Task: estimate the DD-PBE0 result for interstitial hydrogen in amorphous tin zinc oxide (Sn:Zn = 1:2) (154-atom sample no. 1) (remark: a learned potential made the glass; the activation energy is too high, to judge by measurements on In-Ga-Zn oxides).
Answer: long-range E_m from the lowest-energy site in the +1 charge state 1.33 eV

Task: estimate the HSE06 (relaxed in HSE06) result for interstitial H in amorphous In-Al-Zn oxide (In:Al:Zn = 3:1:2) (154-atom sample no. 2) (remark: a learned potential made the glass; the activation energy is too high, to judge by measurements on In-Ga-Zn oxides).
Answer: long-range E_m from the lowest-energy site in the +1 charge state 1.49 eV